compound & space group & method & result \\
\hline
CaMoO3 & P-1 & HSE06 & calculated least direct gap 1.39 eV \\
AuCuS & Cmcm, no. 63 & r²SCAN & volume 20.6 Å³ per atom \\
BiInY₂ & Cmcm, no. 63 & r2SCAN+rVV10 & interband ε2 (3 eV) 11; interband ε2 (5 eV) 10 \\
EuSrSi₂N₄ & I-4, no. 82 & r²SCAN & quadrupole coupling size (Eu) 346 MHz; highest NQR line (Eu) 104 MHz; field gradient Vzz (N) 2.37 ×10²¹ V/m²; field gradient's asymmetry (N) 0.82; quadrupole coupling size (N) 1.17 MHz; highest NQR line (N) 1.12 MHz \\
Rh₄BaB & P6/mmm, no. 191 & r²SCAN & net magnetic moment 0.15 μB per atom \\
Sc4PdGa2Al & R-3m & r²SCAN & interband ε2 (3 eV) 14; interband ε2 (5 eV) 11 \\
ZnRu₅Zr₂B₂ & P4/mbm, no. 127 & r²SCAN & formation energy -0.57 eV per atom \\
Ag₅GeTe₆ & C2/m, no. 12 & r2SCAN+rVV10 & mean Bader charge (Ag) 0.18 e; mean Bader charge (Ge) 0.42 e; mean Bader charge (Te) -0.22 e \\
wurtzite MnO & P63mc & r²SCAN & mean spins with what they induce (Mn) 4.81 μB \\
Th₄LaSe₅ & C2/m, no. 12 & r2SCAN+rVV10 & absorption of a small sphere in water (400 to 700 nm) 39 μm²/μm³; absorption of a small sphere in water (700 to 1350 nm) 4.2 μm²/μm³ \\
Sr3Pd2Au9 & Immm & r²SCAN & formation energy -0.58 eV per atom \\
Ga₂Ag₇ & P-31m, no. 162 & r²SCAN & nearest neighbours (Ag–Ga) 2.86 Å; nearest neighbours (Ag–Ag) 2.87 Å \\
InSrTlF₆ & Imma, no. 74 & HSE06 & calculated least direct gap 5.96 eV; calculated band gap with spin-orbit coupling 5.84 eV; calculated least direct gap with spin-orbit coupling 5.87 eV \\
NbTh₂B₆C₃ & P6/mmm, no. 191 & r²SCAN & formation energy -0.61 eV per atom \\
Ti3V3Pt2 & R32 & r²SCAN & states at the Fermi level 0.68 per eV per atom \\
Au₃Bi₄O₁₂ & Im-3, no. 204 & r²SCAN & mean Bader charge (Bi) 2.19 e; mean Bader charge (Au) 1.21 e; mean Bader charge (O) -1.03 e \\